crystal, space group, theory, net spin moment μS from a spin-orbit calculation [μB per formula unit]
hexagonal Ca6PdBi2 intermetallic, P-62m, r2SCAN+rVV10, 0.53
monoclinic gold fluoride (AuF5), C2/c, r2SCAN+rVV10, 0.44